monoclinic AlIn$_5$P$_3$Sb$_3$ (Cm, No. 8), tin substituting for antimony (next to 4 In), substituted fraction x = 1/9
functional: PBEsol
remark: doubtful
substitution energy: 0.7 eV

triclinic As$_3$Ga$_6$N$_2$P (P1, No. 1), neutral oxygen interstitial defect, 24-site supercell, all Δμ = 0 relative to the elemental phases
functional: MACE-MPA-0 (machine-learned potential)
formation energy: -2.0 eV

Sc2HfIn3 (P4/mmm)
functional: r2SCAN+rVV10
formation energy: -0.5 eV per atom

tetragonal Co$_2$CuNi(100) surface (I$\bar{4}$m2, No. 119), t$_{film}$ = 3.5 Å
functional: PBEsol
density of states within about 0.2 eV of the Fermi level: 1.220 states/eV per atom
spin polarisation near the Fermi level: -67.02 %
largest spin moment on one atom: 1.734 μB